- Cu4MnSe4 [I-42m]: TM magnetization M 0.34 Bohr magnetons per atom